Simulation summary

rev-vdW-DF2 run on bcc Mo, Ce substitutional, 1 out of 32 (remark: doubtful: it includes the strain energy of another functional's geometry) finished: substitution energy E_sub = 1.4 eV
DFT-PBEsol run on AlB2-type ZrB2, Ga at the Zr position, 1 out of 8 finished: substitution energy E_sub = 5.3 eV